Simulation summary

A (10-10) thin film of Sr2CaAg6 (about 7 Å thick ({11-20} on the underlying hexagonal axes), with Cu for the outermost Ag) was studied in hybrid DFT (HSE06) (remark: doubtful), where its density of electronic states g(E) within roughly 0.2 eV on either side of the Fermi level equals 0.238 states/eV per atom.
Within DFT (r2SCAN), AlB2-type TiB2(10-11) surface (space group P6/mmm, #191) (8.1 Å film) is found to have a density of electronic states g(E) within roughly 0.2 eV on either side of the Fermi level of 0.220 states/eV per atom.
The (100) surface of FeRh2Ge (space group I4/mmm) (4.0 Å film) was studied in DFT-PBEsol, where its density of electronic states g(E) within roughly 0.2 eV on either side of the Fermi level equals 1.049 states/eV per atom, its spin polarization near the Fermi level equals -44.94 % and its maximum atom-resolved spin moment equals 3.213 μ_B.
YRh2Zn2(100) surface (space group P4/mbm, #127) (10.8 Å film) was studied in hybrid DFT (HSE06), where its density of electronic states g(E) within roughly 0.2 eV on either side of the Fermi level equals 0.355 states/eV per atom.